Simulation summary

crystal, symmetry, case, functional, remark, result
BaP₂, "P2₁/c, no. 14", "point defect V_Ba, site 2a at 0 0 0, in the growth that favours it most", r²SCAN+rVV10 with HSE06 band edges, -, formation energy at the VBM for charge state -2 2.53 eV
La2NiPtO6, P21/c, -, r²SCAN+U, -, energy above the convex hull 0.0 meV atom⁻¹; ρ 8.34 g/cm^3; formation energy per atom including spin-orbit coupling -2.474 eV/atom
FeSrC, "P4/nmm, no. 129", -, r²SCAN+rVV10, -, Fe–C nearest-neighbor distance 1.95 Å; Sr–C nearest-neighbor distance 3.02 Å
(011)-oriented C₇H₃NO₄Pb surface, "P2₁/c, no. 14", "terminated by H (out of C₂O₂H₃) over H (out of ONH), C, half a layer of C, PbO, ON (out of ONH), Pb, C₂O₂H₂ (out of C₂O₂H₃) and OH, from the bulk band edges", HSE, -, electron affinity (EA) 2.66 eV
Bi₂Si₃O₉, "P6₃/m, no. 176", self-trapped hole polaron, r²SCAN, -, EST 0.31 eV; height of the level above the top of the valence band 1.60 eV; structural distortion energy ΔE_dist 1.29 eV; hopping barrier 0.30 eV
Sn₀.₉₅₂Mo₀.₀₄₈S₂, "P-3m1, no. 164", random substitutional alloy, r²SCAN+rVV10, -, mean nearest-neighbour Sn–S distance 2.57 Å; mean nearest-neighbour Mo–S distance 2.47 Å
m-HfO₂, -, Oᵢ-W_Hf complex, r²SCAN, the host may rearrange around W_Hf–O_i(-3), "E_bind ((W_Hf–Oᵢ)′′′ formed from W_Hf′ + Oᵢ′′, energy released on pairing) 0.08 eV"
antiperovskite Ca3PbO, Pm-3m, "(100) surface, ending in half a plane of Ca2O over CaPb", r²SCAN, "The ionisation energy lies outside the usual range, so it may be wrong", specific surface energy 1.06 J/m^2
Ba3Sn2, P43212, "C on Sn's site, in the growth that favours it most", r²SCAN with HSE06 band edges, -, formation energy (EF = Eg/2) 3.79 eV
Ba3CdTa2O9, P-3m1, Ta on Cd's site, r²SCAN with HSE06 band edges, further charges may be stable, N_unpaired (q = +3) 0.00; N_unpaired (q = +2) 1; N_unpaired (q = 0) 3
Ta₂BaO₆, "P-31m, no. 162", point defect C_O, r²SCAN with HSE06 band edges, further charges may be stable, (2+/4+) CTL above the VBM 1.95 eV; (2+/4+) CTL below the CBM 3.98 eV; (+/2+) CTL above the VBM 2.43 eV; (+/2+) CTL below the CBM 3.50 eV; (−/+) CTL above the VBM 3.11 eV; (−/+) CTL below the CBM 2.82 eV
(31-1)-oriented MoSrBa₂O₆ surface, "C2/m, no. 12", terminated by O over O and O, r²SCAN, -, energy of occupied surface states above the valence band maximum 0.46 eV; average surface stress (fxx + fyy)/2 (positive in tension) 0.2 N/m